r²SCAN-D4//ωB97X-D3(BJ) run on reactant complex of the gas-phase abstraction Ir(MeCp)(chd) + H → Ir(cyclo[CH2CHCHCHCHCH])(MeCp) + H2, doublet; chd: 1,3-cyclohexadiene (remark: not checked against measurements) finished: relative enthalpy at 298 K (vs. separated reactants) = -124.4 kJ mol⁻¹
r2SCAN run on polar orthorhombic (Pca21) HfO2 with uncompensated vacancies on 1.56% of the O sites, clamped to the polar phase's (001) plane at +2% biaxial strain, in its own lowest orientation, Hf32O63 cell (remark: not checked against measurements) finished: minimum pseudocubic lattice parameter = 4.972 angstrom, bpc (apc ≤ bpc ≤ cpc) = 5.130 angstrom, longest edge of the pseudocubic cell = 5.349 angstrom
r2SCAN run on N on O's site in amorphous InGaZnO4, at an O site originally bonded to Ga at 1.89 Å, Zn at 2.07 Å, In at 2.13 Å, Zn at 2.15 Å (remark: a learned potential made the glass; not checked against measurements, and a related check on crystals missed; one site in one model) finished: E(+1/-1) - E_VBM = 0.90 eV
LAK on r²SCAN geometries run on amorphous oxide with a metal composition of In:Ga:Zn = 5:1:6, In atom (bonded to 6 O at 2.08 to 2.29 Å), no defects, quench #3 (remark: such values missed their lab check, which had only other elements; a learned potential made the glass; the sign means little, as η is near 1) finished: ¹¹⁵In nuclear quadrupole coupling constant (C_Q) = 179 MHz
RPBE//rev-vdW-DF2 run on *CH3N(CH2)CH3 + *O → *CH3N(CH)CH3 + *OH on Ru(0001) finished: energy barrier measured from the isolated adsorbed reactants = 1.47 eV
r2SCAN run on amorphous In-Ga-Zn oxide (In:Ga:Zn = 2:1:2), O atom (bonded to 1 In and 2 Ga; 3.84 Å from the defect) at interstitial H (charge -1; as a hydroxyl; nearest metals Ga at 2.5 Å, Ga at 2.6 Å, Zn at 2.7 Å, Zn at 2.7 Å and Zn at 3.0 Å) (remark: such values missed their lab check; a learned potential made the glass; it may ionize in a larger cell; metals trap two of the electrons, and in HSE06 such forms are almost never as stable as charge +1; includes a lasting rearrangement of the glass) finished: nuclear quadrupole coupling constant C_Q of ¹⁷O = 2.92 MHz, η (EFG) = 0.87
ωB97M-V//ωB97X-D3(BJ) run on gaseous MoClBr4, name: tetrabromochloromolybdenum (remark: a ground state's spin is unsure) finished: ΔE_relax (cation, neutral geometry → cation geometry) = -0.12 eV
rev-vdW-DF2 run on conversion of H2O* + O* into 2 OH* on the Ir(111) slab finished: length of the breaking O-H bond in the transition state = 1.23 angstrom, hydrogen-oxygen distance in the activated complex (bond being formed) = 1.20 angstrom, abs(ν_imag) at the TS, rigid slab = 784 cm^-1, q_Bader(ads) at the TS = -0.77 e, change in forward activation energy on including zero-point energy = -0.09 eV
PBEsol ΔSCF on r²SCAN+rVV10 geometries run on Si(100)-(2×1):H with H–Si–Si–H dimers, C atom (in C4H10AlO; bonded to H, O and 2 C) of the adsorbed product of the step Si-H* + AlMe2(OiPr) → Si-AlMe(OiPr)* + CH4, adsorbed at a surface density of 0.85 × 10¹⁴ per cm² (remark: not checked against measurements; the product may have lower forms) finished: C 1s binding energy shift relative to C bonded to H, O and 2 C in gas-phase AlMe2(OiPr) = -1.07 eV
rev-vdW-DF2 run on an adlayer of C6H6 on Si-terminated hexagonal MoSi2(10-11), 1.78 nm² cell (remark: not checked against measurements) finished: average chemisorption or physisorption energy per adsorbate at 3.9 per nm², negative if bound = -0.45 eV
RPBE run on Σ29 (520)[001] symmetric tilt grain boundary in bcc Mo (remark: the same calculation in r2SCAN missed its lab check) finished: grain boundary energy per unit area = 1.948 J/m^2
RPBE//rev-vdW-DF2 run on bond scission in adsorbed NCCN to give 2 CN* on Rh(111) finished: reaction barrier measured from the adsorbed reactant = 1.05 eV
HSE06 run on Mg-Si co-doped wurtzite Al0.75Sc0.25N with 4.17% Mg and 4.17% Si on the cation sites, fully relaxed, single Al32Sc12Si2Mg2N48 SQS, single domain (remark: not checked against measurements) finished: elastic constant C11 = 328 GPa, elastic constant C12 = 146 GPa, elastic constant C13 = 128 GPa, elastic constant C33 = 242 GPa, elastic constant C44 = 106 GPa
r²SCAN on r²SCAN+rVV10 geometries run on α-cristobalite SiO2(101) with OSiMe3 and OH coverages of 2.4 and 2.4 nm⁻², reacted O2 (turned into CH3O2 (with CH3 from the slab, on Si)), adsorbed at a surface density of 0.61 × 10¹⁴ per cm² (remark: one of several forms of this termination; other products may be lower) finished: adsorbate-induced vacuum level shift relative to the adsorbate-free surface = -0.10 eV
rev-vdW-DF2 run on Ge(100)-(2×1):H with one H per dimer Ge, ordered monolayer of the alkyne C8H6 (Ge-H* + R-C≡CH → Ge-CH=CHR*, R = phenyl), 3.13 molecules/nm², 2 per cell (remark: this kind of calculation missed its lab check) finished: z_max(molecules) − z_max(uncoated surface), excluding H atoms = 5.9 angstrom
RPBE//r²SCAN+rVV10 run on fluorinated monoclinic HfO2(-111), with 18.3 F per nm², ligand transfer F* + AlCl(CH3)2 → Cl* + AlF(CH3)2, which hands Cl to a top Hf atom (originally bonded to 5 F and 3 O; already with 2 Cl in place of as many F; already 2.8 Å from its original site), 1.31 nm² cell (remark: r2SCAN+rVV10 missed its lab check on barriers; no saddle was found; the barrier from the intact adsorbed state is unknown; the starting surface has a lower form; the surface is metastable, as it has a lower form) finished: overall activation energy with desorption included, taken as the largest climb from any state to a later one = 0.50 eV
HSE06-D3(BJ) on r²SCAN+rVV10 geometries run on a parallel bilayer of boron phosphide on WS2 midway between AbA Bc and AbA Ca stacking, sites lettered from the bottom, anions in capitals, strained to a common lattice (remark: not checked against measurements) finished: electrostatic potential step Δφ across the slab (vacuum above minus below) = 107.8 mV
LC-ωPBE-D3(BJ)/SMD//B3LYP-D4 with no outer waters run on aqueous conversion of [Hf(H3SiO4)(OH)(H2O)5]²⁺ (distorted pentagonal bipyramidal, singlet, ligand bound by 1 O, protonated at O ×3) to [Hf(H3SiO4)(OH)(H2O)4]²⁺ (octahedral, singlet, ligand bound by 1 O, protonated at O ×3), balanced by liquid water; ligand, in any protonation state: silicate (remark: not checked against measurements) finished: standard-state Gibbs free energy change (25 °C) = -1.5 kJ mol⁻¹
PBEsol run on Lu,Ta-codoped polar orthorhombic HfO2 (Pca2₁) with 12.5% Lu and 12.5% Ta on the cation sites, zero stress, single Hf24Lu4Ta4O64 SQS, homogeneous polarization switching via Pbcm, O ions crossing the cation planes (remark: the same calculation in r2SCAN+rVV10 missed its lab check; real films switch at far lower fields) finished: intrinsic coercive field from the maximum slope of the switching path, forward = 18.5 MV/cm, backward-switching intrinsic Ec, from the steepest gradient of the energy–polarization path = 19.2 MV/cm
r²SCAN+rVV10 run on perovskite-phase SrTiO3 with Ba occupying 3 of the Sr sites in 4 formula units, lowest arrangement found, (001) film at +3% biaxial strain, space group Pmm2, pseudocubic axes a ≤ b (remark: not checked against measurements; for one orientation of the dopants; the cell is polar, so this may be a frozen ferroelectric's response; omits the quantum motion that keeps real SrTiO3 non-polar; includes local shifts around the defects) finished: P_ionic from formal oxidation states = 32.1 μC/cm²
HSE06 run on wurtzite GaN [P63mc], Pd on Ga's site, net spin 3 μB at charge 0 and 2 μB at charge -1 (remark: such energies were too low in their lab check) finished: vertical photoluminescence energy for electron capture at charge 0 = 0.70 eV, vertical electron photoionization energy of the defect in charge state -1 = 1.66 eV, Eem for hole capture at q = -1 (vertical, if radiative) = 1.55 eV, vertical absorption energy for exciting a valence band electron to the defect at charge 0 = 2.51 eV
r2SCAN run on a-In-Zn-O (cation ratio In:Zn = 5:1), O atom (bonded to 4 In at 2.17 to 2.48 Å), no defects, quench #1 (remark: such values missed their lab check; a learned potential made the glass) finished: nuclear quadrupole coupling constant C_Q of ¹⁷O = -1.95 MHz, η (EFG) = 0.38
PBE0-D3(BJ)//ωB97X-D3(BJ) run on reactant complex of the gas-phase reaction Hf(N(CH3)2)3Cp + Si(NH2)4 → Hf(NHSi(NH2)3)(N(CH3)2)2Cp + HN(CH3)2, singlet; second reactant: a molecular model of an amino group; surface modeled: silicon nitride (remark: not checked against measurements) finished: relative enthalpy at 298 K (vs. separated reactants) = -34.7 kJ mol⁻¹
B2GP-PLYP-D3(BJ)//ωB97X-D3(BJ) run on gaseous Rh(PMe3)⁺, triplet, cation of: (trimethylphosphine)rhodium (remark: the singlet is spin-contaminated, so the true gap may differ much) finished: singlet–triplet splitting ΔEST (singlet minus triplet, no ZPE) = 0.24 eV
ωB97M-V/SMD//B3LYP-D4 run on the aqueous cleavage of the Ta-O bond of TaO(OH)2-OTaO(OH)2 (a cluster model of Ta2O5) by NH2OH (by its O), 3 further explicit waters, etchant at 1 mol/L, a path on which the metal first binds the new group (remark: this method missed its lab check; the change with temperature is unreliable; the metal has fewer neighbors than in many solids, so may react far more easily than its film; the metal may hold too few waters; ωB97M-V's barriers on metals are below measured ones; forms with a further bridge, which can be much lower, were left out) finished: Gibbs free energy of activation ΔG‡ at 80 °C for the greatest climb from the reactants or any previously reached minimum = 53.3 kJ mol⁻¹, decadic logarithm of the Eyring–Polanyi rate per bond in s⁻¹ at 80 °C with etchant at 1 mol dm⁻³ = 5.0
ωB97M-V//ωB97X-D3(BJ) run on gaseous SnMe3(OSiH3), name: trimethyl(siloxo)tin finished: C 2p character of the orbital vacated on vertical ionization = 39 %, O 2p character of the orbital vacated on vertical ionization = 35 %, H 1s character of the orbital vacated on vertical ionization = 14 %, Sn 5p character of the orbital vacated on vertical ionization = 6 %, rms radius of the orbital vacated by ionization without geometry relaxation = 2.3 angstrom
DLPNO-CCSD(T)/CBS//B3LYP-D4 plus ωB97M-V/SMD solvation run on the aqueous reaction HF + H11N7Si4 (SMILES N[Si]12N[SiH]3N[SiH](N[SiH](N3)N1)N2) → H12FN7Si4 (SMILES N[SiH]1N[SiH]2N[SiH](N1)N[Si](N)(F)N2), undissociated molecules at 1 mol/L in pure water, no explicit solvent (remark: checked against only a few measurements; the continuum hydrates HF too weakly) finished: Gibbs free energy of reaction at 25 °C = -133.7 kJ mol⁻¹
ωB97M-V/SMD//B3LYP-D4 run on aqueous cleavage of the Si-O bond of Si(OSiH3)2(CH3)-OSiH3 (a cluster model of a low-k organosilicate) by HF with acetic acid, extra explicit H2O: 3, etchant: 1 mol/L, preassociated, mechanism: associative (remark: this method missed its lab check) finished: reactant complex (RC) electronic energy relative to infinitely separated reactants = -36.6 kJ mol⁻¹, electronic energy of the first transition structure (Si–F formation accompanied by 2 H transfers) measured from the reactants at infinite separation = 1.2 kJ mol⁻¹, relative electronic energy of the first intermediate (adduct, separated reactants = 0) = -13.1 kJ mol⁻¹, TS2 electronic energy (H transfer, vs. free reactants) = 0.2 kJ mol⁻¹, relative electronic energy of the second intermediate (adduct, separated reactants set to zero) = -23.4 kJ mol⁻¹, TS3 electronic energy (Si-O bond breaks, vs. free reactants) = -21.6 kJ mol⁻¹
rev-vdW-DF2//r²SCAN+rVV10 run on amorphous TiO2 with 4.1 OH per 100 Å² of surface, reaction [C6H6N]* + TiCl4 → Cl* + [C6H6N]TiCl3 at a full inhibitor layer of aniline (bound by aniline + OH* → C6H6N* + H2O; 2.7 per nm²), less one molecule per cell,, simulation cell cross-section 1.46 nm² (remark: not checked against measurements; in the adsorbed product the ligand only bridges to the surface; one patch of a glass that a learned potential made) finished: ΔE, separated reactants → adsorbed products = -0.83 eV
RPBE on r²SCAN geometries run on Cu3Pt [No. 221], glide on (111) with slip vector 1/2[1-10], interplanar spacing 2.13 Å at the slip plane (remark: not checked against measurements) finished: γ_usf with in-plane atomic positions held fixed and relaxation along the plane normal = 528 mJ/m², generalized stacking fault energy (GSFE) at the end of the slip path, relaxed only normal to the fault plane = 55.5 mJ/m²
HSE06 + Boltzmann transport with a constant mean free path run on Sc5Pd4Si6 [Immm], r2SCAN structure, axes a < b < c (remark: not checked against measurements) finished: Δρ⊥/ρ0 (orbital, averaged over three axes, Bλ = 100 T·nm) = 4.2 %, Δρ⊥/ρ0 (orbital, averaged over three axes, Bλ = 1000 T·nm) = 85 %, longitudinal orbital magnetoresistance Δρ/ρ at Bℓ = 100 T nm, averaged over three axes = 2.3 %, longitudinal orbital magnetoresistance Δρ/ρ at Bℓ = 1000 T nm, averaged over three axes = 37 %
ωB97M-V/C-PCM//B3LYP-D4 run on aqueous-phase B–O bond scission by HF + H3O⁺ in the B2O3 model cluster B(OH)2-OB(OH)2, extra explicit H2O: 3, etchant: 1 mol/L, preassociated, mechanism: associative (remark: this method missed its lab check; the change with temperature is unreliable) finished: log10 k (Eyring, per bond, k in s⁻¹, 80 °C, 1 M preassociated etchant) = 3.2